DFT results

Hf<sub>2</sub>Ni<sub>7</sub> (space group C2/m, #12), (110) slab, ISPIN = 1
functional: r2SCAN
surface energy per unit area: 2.53 J/m²

AgInMg<sub>2</sub>Se<sub>4</sub> (space group Cm, #8), point defect Fe<sub>i</sub>
functional: the study of a defect (r2SCAN+rVV10, against HSE06's band edges)
ΔH<sub>f</sub> of the defect at E<sub>F</sub> = E<sub>VBM</sub> + E<sub>g</sub>/2 in its most favorable growth limit: 1.98 eV
midgap interstitial formation energy E<sub>form</sub> relative to the elemental phase: 1.75 eV